Calculated properties

We ran BEEF-vdW on a CoSiY(100) slab [P4/nmm, #129] (3.9 Å thin film) and found that its near-Fermi-level density of states (DOS, window half-width ≈ 0.2 eV) is 0.778 states/eV per atom.
We ran MS-B86bl on InAl2PSb2 [P3m1] (remark: doubtful: it includes the strain energy of another functional's geometry) and found that its formation energy from the elements is -0.17 eV/atom.
We ran PBEsol on an AlSb2Ti8(001) slab [C2/m, #12] (12.7 Å thin film) and found that its γ_surf is 1.54 J/m2.
When AlO3V [P21/m, #11] is calculated with SCAN+rVV10 (remark: not the ground state), the net spin moment is 0.40 μB per atom.
When a P atom occupying a Mo lattice site in MoO3-II (dopant: P, 25%) is calculated with r²SCAN+rVV10, the total spin moment ms of the cell is 1 μB and the maximum site-projected spin moment is 0.570 μB.
We ran r2SCAN on H2LuO2S2Y [Pm, #6] and found that its cell volume per atom is 15.1 A^3/atom.
We ran PBEsol on SnZr2 [Pnma, #62] and found that its softest optical mode frequency at q = 0 (negative if unstable) is 69.93 cm⁻¹.
When a Hg atom occupying a Tl lattice site in I2RbTl [R3m, #160] (substitution level 1/7) is calculated with optB86b-vdW, the total spin moment ms of the cell is 0.999 μB and the maximum site-projected spin moment is 0.307 μB.
When an AsBi2S(11-20) slab [R-3m, #166] (6.0 Å thin film) is calculated with HSE12s+SOC (remark: doubtful: it includes the strain energy of another functional's geometry), the γ_surf is 0.43 J/m2.
We ran MS-PBEl on CaGa4Pt6Sr [P6/mmm, #191] and found that its formation energy from the elements is -0.91 eV/atom.
When a Sb atom occupying a Se lattice site (site 1 of 5) in ordered CdSe0.625Te0.375 [Pm, #6] (substitution level 1/10) is calculated with LDA (remark: doubtful: it includes the strain energy of another functional's geometry), the substitution energy is 1.93 eV.
When a Hf2Zn(100) slab [I4/mmm, #139] (8.0 Å thin film) is calculated with PBEsol, the work function is 3.71 eV.